Computed values

Crystal & Case & Method & Remark & ⁶⁷Zn QCC magnitude (C_Q), avg. of 11 sites where the metal is Zn [MHz] & Smallest absolute ⁶⁷Zn quadrupole coupling constant C_Q among 11 sites occupied by Zn [MHz] & ⁶⁷Zn NMR quadrupolar coupling magnitude abs(C_Q), highest of 11 Zn sites [MHz] & 1σ scatter of absolute ⁶⁷Zn C_Q values over 11 sites occupied by Zn [MHz] \\
\hline
melt-quenched amorphous InGaZnO4 (quench rate 270 K/ps) & metal with a share of the trapped electrons at an O vacancy holding one H (charge -1; with two electrons trapped on metals) & HSE06 on r2SCAN geometries & such values missed their lab check; a learned potential made the glass; most sites may ionize in a larger cell; most sites include a lasting rearrangement of the glass; most sites are probably less stable than at charge +1 & 23.4 & 15.0 & 44.3 & 9.2 \\